First-principles data

## Si(110), with one H on each top Si atom, reaction B2H6 → B2H5* + H* (opening one of the surface's Si-Si bonds), 1.25 nm² cell
optB88-vdW//r2SCAN+rVV10 results
remark: not checked against measurements
final-state energy with products adsorbed, relative to reactants at infinite separation: 0.44 eV

## bond scission of adsorbed CH3C(CH3)OH that gives CH3C(CH2)OH* and H* on rhodium (111)
rev-vdW-DF2 results
remark: not checked against measurements
ΔE of reaction with adsorbates at infinite separation: -0.25 eV

## the reaction CH2CHCHCH2* + O* → CH2CHCHCH* + OH* on Ru(0001)
RPBE//rev-vdW-DF2 results
remark: not checked against measurements
ΔE of reaction with adsorbates at infinite separation: 0.39 eV

## amorphous HfO2 with 6.7 OH per nm², reaction OH* + HexSH → C6H13S* + H2O (HexSH = hexanethiol), 1.19 nm² cell
r2SCAN+rVV10 results
remark: not checked against measurements; one patch of a glass that a learned potential made
final-state energy with products adsorbed, relative to reactants at infinite separation: -1.24 eV
ΔE_rxn (separated reactants → separated products): -0.37 eV
by-product desorption energy: 0.87 eV

## the reaction HCOOH* + O* → HCOO* + OH* on Mo(110) precovered with 6.2 O per nm², 1.12 nm² cell
optB88-vdW//rev-vdW-DF2 results
remark: not checked against measurements; the layer rearranges into a higher form than its reference, and a lower one may exist
ΔE of reaction with adsorbates at infinite separation: -0.45 eV

## CCCCC(a) → CCC(a) + C2(a) at the Si-terminated TaSi2(10-12) surface
r2SCAN+rVV10//rev-vdW-DF2 results
remark: not checked against measurements; the surface itself rearranges
ΔE of reaction with adsorbates at infinite separation: -0.32 eV

## (CH3)3CNH(ads) → (CH3)3CN(ads) + H(ads) on hexagonal MoSi2(10-11) (Si termination)
RPBE//rev-vdW-DF2 results
remark: not checked against measurements
ΔE of reaction with adsorbates at infinite separation: 0.14 eV

## the reaction Si(CH3)2* → SiCH3* + CH3* on Cu(111)
r2SCAN+rVV10//rev-vdW-DF2 results
remark: not checked against measurements
ΔE of reaction with adsorbates at infinite separation: 0.50 eV

## amorphous phase of Zr2Al2O7, reaction Al-O + HF → Al-F + H-O of one molecule with one Al-O bond, at one 1.85 Å bond picked as typical, with the attacked Al bonded to 6 O, and the leaving O to 2 Al and 1 Zr at angles of 111° and 114° to the bond
r2SCAN+rVV10 results
remark: this method missed its lab check on reaction energies; a learned potential made the glass; other bonds change too; the search is unsure in glasses with a metal; the molecule falls apart with no barrier; the attacked bond doesn't fully break
energy of the product minus that of the free molecule plus the empty glass: -0.56 eV

## reaction Ti(CH3)2* + H* → Ti(CH3)* + CH4* on the N/Ti-terminated TiN(100) surface
r2SCAN+rVV10//rev-vdW-DF2 results
remark: this method puts whole depositions too far uphill
ΔE of reaction with adsorbates at infinite separation: 0.55 eV

## cyclo[C(C)CCHCHCH]_ad → CCHCHCHCC_ad on the (211) surface of Ir
r2SCAN+rVV10//rev-vdW-DF2 results
remark: not checked against measurements
ΔE of reaction with adsorbates at infinite separation: 0.06 eV

## reaction NiCp2* → Ni(Cp)* + (Cp)* on Ni-terminated δ-Ni2Si(100) (axes b < a < c)
optB88-vdW//rev-vdW-DF2 results
remark: this method puts whole depositions too far uphill
ΔE of reaction with adsorbates at infinite separation: -2.37 eV

## amorphous SiO2 with 4.1 OH per 100 Å² of surface, reaction [C2H3O2]* + HfCp2Me2 → Me* + [C2H3O2]Hf(C5H5)2Me (HfCp2Me2 = bis(cyclopentadienyl)dimethylhafnium) at a full inhibitor layer of acetic acid (bound by AcOH + OH* → C2H3O2* + H2O; 3.4 per nm²), 1.45 nm² cell
optB88-vdW//r2SCAN+rVV10 results
remark: not checked against measurements; one patch of a glass that a learned potential made; the slab has a lower form
final-state energy with products adsorbed, relative to reactants at infinite separation: -1.93 eV

## surface reaction Al(CH3CH(CH2)CH3)3Br(ads) → Al(CH3CH(CH2)CH3)3(ads) + Br(ads) on Al3Ti(110) with Al termination
RPBE//rev-vdW-DF2 results
remark: this method puts whole depositions too far uphill
ΔE of reaction with adsorbates at infinite separation: 0.24 eV

## Mo(NH3)Br2* → MoBr2* + NH3* on the Mo/N-terminated β-Mo2N(001) surface
rev-vdW-DF2 results
remark: this method puts whole depositions too far uphill; the program warned about an electronic state
ΔE of reaction with adsorbates at infinite separation: -0.02 eV

## bare W(110) surface, reaction HfCp(NMe2)3 → C11H22HfN3* + H* (by C-H scission; HfCp(NMe2)3 = (cyclopentadienyl)tris(dimethylamido)hafnium) at a full inhibitor layer of butanethiol (bound by BuSH → C4H9* + S* + ½ H2; 2.7 per nm²), less one molecule per cell,, 1.48 nm² cell
r2SCAN+rVV10 results
remark: not checked against measurements
final-state energy with products adsorbed, relative to reactants at infinite separation: -1.98 eV

## amorphous Si2N2O, reaction Si-O + HCl → Si-Cl + H-O of one molecule with one Si-O bond, at one 1.64 Å bond picked as typical, with the attacked Si bonded to 1 O and 3 N, and the leaving O to 2 Si at an angle of 126° to the bond
rev-vdW-DF2 on r2SCAN+rVV10 geometries results
remark: the same calculation in r2SCAN+rVV10 missed its lab check on reaction energies; a learned potential made the glass; other bonds change too
energy of the product minus that of the free molecule plus the empty glass: 1.07 eV

## the reaction CH3NH* → CH3* + NH* on Si/Ti-terminated C54-TiSi2(131) (axes a < b < c)
r2SCAN+rVV10//rev-vdW-DF2 results
remark: not checked against measurements
ΔE of reaction with adsorbates at infinite separation: -1.04 eV

## the reaction Al(C2H5)2F* → Al(C2H5)2* + F* on Al-terminated Al3Ta(110)
RPBE//rev-vdW-DF2 results
remark: this method puts whole depositions too far uphill
ΔE of reaction with adsorbates at infinite separation: 0.49 eV

## amorphous hydrogenated silicon carbide (a-SiC:H) containing 42 at.% hydrogen (Si40C44H60 model), reaction Si-CH3 + H2 → Si-H + CH4 of one molecule with one Si-CH3 bond, at one 1.89 Å bond picked for a low transition state, with the attacked Si bonded to 3 C and 1 Si, and the leaving C to 3 H and 1 Si at angles of 107°, 107° and 119° to the bond
PBE0-D3(BJ) on r2SCAN+rVV10 geometries results
remark: the same calculation in r2SCAN+rVV10 missed its lab check on reaction energies; the glass is a bond-switching model
reaction energy (relative to the gas-phase molecule and pristine glass, by-product in the gas phase, negative if exothermic): -0.37 eV

## amorphous SiCN:H dielectric whose H atomic fraction is 39% (represented by Si36N22C28H54), reaction Si-C + CH3OH → Si-OCH3 + H-C of one molecule with one Si-C bond, at one 1.96 Å bond picked for a low transition state, with the attacked Si bonded to 1 N and 3 C, and the leaving C to 1 H and 3 Si at angles of 102°, 111° and 121° to the bond
PBE0-D3(BJ) on r2SCAN+rVV10 geometries results
remark: the same calculation in r2SCAN+rVV10 missed its lab check on reaction energies; the glass is a bond-switching model
energy of the product minus that of the free molecule plus the empty glass: -1.39 eV

## C2H6(a) → 2 CH3(a) over the Co/Si-terminated CoSi(100) facet
r2SCAN+rVV10//rev-vdW-DF2 results
remark: not checked against measurements; the slab's lower magnetic state isn't used
ΔE of reaction with adsorbates at infinite separation: -0.20 eV